Calculated properties

r2SCAN+U gives CrZrO$_4$ [P1, no. 1] an average volume of chromium atoms by Bader partitioning of 6.7 Å3, an average volume of zirconium atoms by Bader partitioning of 10.3 Å3 and an average volume of oxygen atoms by Bader partitioning of 12.4 Å3. r²SCAN predicts that VNi$_4$Ga [C2/m, no. 12] has an average volume of vanadium atoms by Bader partitioning of 9.2 Å3, an average volume of nickel atoms by Bader partitioning of 11.7 Å3 and an average volume of gallium atoms by Bader partitioning of 11.8 Å3. r2SCAN+U gives Cu2PtO5 [C2/c] an average volume of copper atoms by Bader partitioning of 8.4 Å3, an average volume of platinum atoms by Bader partitioning of 11.8 Å3 and an average volume of oxygen atoms by Bader partitioning of 11.0 Å3. r²SCAN gives Mg$_2$Pd$_3$Pt [Cmmm, no. 65] an average volume of magnesium atoms by Bader partitioning of 5.4 Å3, an average volume of palladium atoms by Bader partitioning of 20.4 Å3 and an average volume of platinum atoms by Bader partitioning of 20.5 Å3. r²SCAN predicts that Zr$_2$Ag [Cmcm, no. 63] has an average volume of zirconium atoms by Bader partitioning of 20.0 Å3 and an average volume of silver atoms by Bader partitioning of 23.1 Å3. r²SCAN gives FeNi [C2/m, no. 12] an average volume of iron atoms by Bader partitioning of 11.1 Å3 and an average volume of nickel atoms by Bader partitioning of 11.3 Å3. r²SCAN gives Y$_3$PdIn$_3$Ge$_2$ [P$\bar{6}$2m, no. 189] an average volume of yttrium atoms by Bader partitioning of 16.9 Å3, an average volume of palladium atoms by Bader partitioning of 22.9 Å3, an average volume of indium atoms by Bader partitioning of 23.4 Å3 and an average volume of germanium atoms by Bader partitioning of 28.3 Å3. r²SCAN predicts that VAu [C2/m, no. 12] has an average volume of vanadium atoms by Bader partitioning of 12.8 Å3 and an average volume of gold atoms by Bader partitioning of 19.0 Å3. r²SCAN gives MnCu$_6$Ga [P$\bar{6}$m2, no. 187] an average volume of manganese atoms by Bader partitioning of 11.2 Å3, an average volume of copper atoms by Bader partitioning of 12.3 Å3 and an average volume of gallium atoms by Bader partitioning of 12.8 Å3. r2SCAN+U gives NaCoPaO$_4$ [Imma, no. 74] an average volume of sodium atoms by Bader partitioning of 9.0 Å3, an average volume of cobalt atoms by Bader partitioning of 9.9 Å3, an average volume of protactinium atoms by Bader partitioning of 16.3 Å3 and an average volume of oxygen atoms by Bader partitioning of 15.9 Å3. r2SCAN+U predicts that Na$_3$Co(CO$_3$)(PO$_4$) [P2$_1$, no. 4] has an average volume of sodium atoms by Bader partitioning of 8.4 Å3, an average volume of cobalt atoms by Bader partitioning of 9.8 Å3, an average volume of carbon atoms by Bader partitioning of 3.5 Å3, an average volume of phosphorus atoms by Bader partitioning of 2.8 Å3 and an average volume of oxygen atoms by Bader partitioning of 15.5 Å3. r²SCAN predicts that LiPN$_2$ [I$\bar{4}$2d, no. 122] has an average volume of lithium atoms by Bader partitioning of 3.1 Å3, an average volume of phosphorus atoms by Bader partitioning of 3.4 Å3 and an average volume of nitrogen atoms by Bader partitioning of 15.3 Å3. r²SCAN predicts that MnFe$_8$ [I4/mmm, no. 139] has an average volume of manganese atoms by Bader partitioning of 11.7 Å3 and an average volume of iron atoms by Bader partitioning of 11.9 Å3. r²SCAN gives NaCaRh$_4$Ge$_4$ [P4/mmm, no. 123] an average volume of sodium atoms by Bader partitioning of 9.0 Å3, an average volume of calcium atoms by Bader partitioning of 13.4 Å3, an average volume of rhodium atoms by Bader partitioning of 20.0 Å3 and an average volume of germanium atoms by Bader partitioning of 18.8 Å3. r²SCAN gives SrRhAsO$_6$ [P312, no. 149] an average volume of strontium atoms by Bader partitioning of 17.6 Å3, an average volume of rhodium atoms by Bader partitioning of 10.4 Å3, an average volume of arsenic atoms by Bader partitioning of 6.0 Å3 and an average volume of oxygen atoms by Bader partitioning of 14.1 Å3. r²SCAN gives Ca$_2$Rh$_2$In [Immm, no. 71] an average volume of calcium atoms by Bader partitioning of 14.2 Å3, an average volume of rhodium atoms by Bader partitioning of 28.1 Å3 and an average volume of indium atoms by Bader partitioning of 24.9 Å3. r²SCAN gives Tb$_2$Pd$_2$Pb [P4/mbm, no. 127] an average volume of terbium atoms by Bader partitioning of 17.2 Å3, an average volume of palladium atoms by Bader partitioning of 23.7 Å3 and an average volume of lead atoms by Bader partitioning of 30.2 Å3. r2SCAN+rVV10 gives Ba2SbCl [Pnma] an average volume of barium atoms by Bader partitioning of 30.1 Å3, an average volume of antimony atoms by Bader partitioning of 60.6 Å3 and an average volume of chlorine atoms by Bader partitioning of 35.7 Å3. r²SCAN gives BaScV$_2$O$_8$ [P$\bar{3}$m1, no. 164] an average volume of barium atoms by Bader partitioning of 24.7 Å3, an average volume of scandium atoms by Bader partitioning of 8.4 Å3, an average volume of vanadium atoms by Bader partitioning of 7.7 Å3 and an average volume of oxygen atoms by Bader partitioning of 17.8 Å3. r2SCAN+U gives BiCrGeO5 [P-1] an average volume of bismuth atoms by Bader partitioning of 17.6 Å3, an average volume of chromium atoms by Bader partitioning of 7.7 Å3, an average volume of germanium atoms by Bader partitioning of 7.7 Å3 and an average volume of oxygen atoms by Bader partitioning of 12.8 Å3. r2SCAN+rVV10 predicts that C$_7$H$_6$F$_2$ [P2$_1$/c, no. 14] has an average volume of carbon atoms by Bader partitioning of 10.3 Å3, an average volume of hydrogen atoms by Bader partitioning of 6.2 Å3 and an average volume of fluorine atoms by Bader partitioning of 15.7 Å3. r²SCAN predicts that SrIr$_2$GeSi [P4/nmm, no. 129] has an average volume of strontium atoms by Bader partitioning of 16.3 Å3, an average volume of iridium atoms by Bader partitioning of 23.5 Å3, an average volume of germanium atoms by Bader partitioning of 15.1 Å3 and an average volume of silicon atoms by Bader partitioning of 12.0 Å3. r2SCAN+rVV10 predicts that Y$_4$PdTe$_2$Se [P2/m, no. 10] has an average volume of yttrium atoms by Bader partitioning of 16.6 Å3, an average volume of palladium atoms by Bader partitioning of 34.8 Å3, an average volume of tellurium atoms by Bader partitioning of 40.0 Å3 and an average volume of selenium atoms by Bader partitioning of 32.2 Å3. r²SCAN predicts that LaGaO$_3$ [I4/mcm, no. 140] has an average volume of lanthanum atoms by Bader partitioning of 17.3 Å3, an average volume of gallium atoms by Bader partitioning of 6.6 Å3 and an average volume of oxygen atoms by Bader partitioning of 11.6 Å3.